First-principles data

Calculations on the point defect Si<sub>Ni</sub><sup>0</sup> (site 1 of 2) in orthorhombic CoNi<sub>3</sub>Si<sub>8</sub> [Fmmm] (24 atoms per supercell, pure elements as reference) with LAK (remark: doubtful: it includes the strain energy of another functional's geometry) yield a formation energy of 3.95 eV.
With SevenNet-l3i5 (machine-learned potential), we obtain for a neutral Ti-on-Ag antisite (site 2 of 2) in K2Ag2TiSe4 [C222] (36-atom cell, from the pure elements) a formation energy of -1.21 eV.
With PBEsol, we obtain for monoclinic Ge<sub>4</sub>SeTe<sub>3</sub> [P2/c] (remark: doubtful: the gap is so narrow that the bands may be inverted) a hole mass (harmonic mean over directions) of 0.025 m_e.
With r2SCAN+SOC, we obtain for PdPt2Sb2 [R-3m] a density of states within about 0.4 eV of the Fermi level of 0.379 states/eV per atom.
With r2SCAN, we obtain for the point defect In<sub>Zn</sub> in hexagonal Mg<sub>5</sub>ZnGa<sub>2</sub> [P6<sub>3</sub>/mmc] (1-in-6 replacement) (remark: doubtful) a density of states within about 0.4 eV of the Fermi level of 0.249 states/eV per atom.
With GFN1-xTB (tight binding), we obtain for Au substituting for Ti in corundum-type Ti2O3 [R-3c] (3.57% Au) a density of states within about 0.4 eV of the Fermi level of 1.480 states/eV per atom.
With HSE03, we obtain for the trigonal PbRuTeO<sub>6</sub> (11-20) surface [P312] (10.5-Å-thick slab) a largest spin moment on one atom of 1.494 μB.
Calculations on a (100)-oriented film of Hf<sub>2</sub>IrCo<sub>2</sub> (~10 Å thick, indexed on the ordered crystal's axes) with PBEsol yield a density of states within about 0.2 eV of the Fermi level of 1.033 states/eV per atom, a spin polarisation near the Fermi level of -28.43 % and a largest spin moment on one atom of 1.359 μB.
Calculations on the (10-10) surface of Ru2RhAl3 [P-3m1] (10.9 Å film) with PET-OMat-S (machine-learned potential) yield a surface energy of 2.50 J/m².
Calculations on rhombohedral Cu<sub>6</sub>Zn [R-3] with SevenNet-0 (machine-learned potential) yield a formation energy of -0.03 eV per atom.
Calculations on hexagonal BaFe<sub>2</sub>Al<sub>9</sub> [P6/mmm] with r2SCAN yield a density of states within about 0.4 eV of the Fermi level of 0.568 states/eV per atom.
Calculations on Zr substituting for Sr in SrPd2Ga3 [P6/mmm] (25% Zr) with HSE06 yield a density of states within about 0.4 eV of the Fermi level of 0.384 states/eV per atom.